First-principles data

We ran PW91 on Sn2AuAg4In5 (space group Cm) (remark: doubtful: it includes the strain energy of another functional's geometry) and found that its mixing energy relative to Au3Ag4In5 and Sn3Ag4In5 in the Cm structure is 19.20 meV/atom. When Ta2O5(010) surface (space group Cmmm) (13.1 Å slab) is calculated with HSE06@PBE, the calculated E_gap is 2.84 eV. Experimentally, bulk Ta2O5 (phase not stated) has a band gap of 3.9 eV.